Calculated properties

NbS4W (P1, no. 1), neutral H interstitial defect (H_i), 36 atoms per supercell by r2SCAN => N(E) within ~0.4 eV of EF 0.359 states/eV per atom
As4In5N (Imm2, no. 44) by r2SCAN+rVV10 => N(E) within ~0.4 eV of EF 0.039 states/eV per atom
AlAu2Y3 (P4/mmm, no. 123) by r2SCAN+SOC => N(E) within ~0.4 eV of EF 0.519 states/eV per atom
Au2Pd5Sb (C2/m, no. 12), neutral O interstitial defect (O_i), 32 atoms per supercell by PBEsol => N(E) within ~0.4 eV of EF 0.461 states/eV per atom
NiAs-type AlAs (P63/mmc, no. 194) by r2SCAN (remark: doubtful) => N(E) within ~0.4 eV of EF 0.217 states/eV per atom
O6UV2 (P-31m, no. 162), neutral vanadium monovacancy (v_V), 27 atoms per supercell by HSE06 (remark: doubtful) => N(E) within ~0.4 eV of EF 0.056 states/eV per atom, DOS spin polarization near EF 91.64 %
InCrO2 (R-3m), Tl substituting for In, 1 in 7 by LDA => N(E) within ~0.4 eV of EF 0.414 states/eV per atom, DOS spin polarization near EF 76.54 %, total spin magnetic moment of the cell 19.45 Bohr magnetons, largest local magnetic moment (spin contribution) 2.655 Bohr magnetons
PtS2Se4Ta2, free-standing 2D crystal by HSE06 => N(E) within ~0.4 eV of EF 0.091 states/eV per atom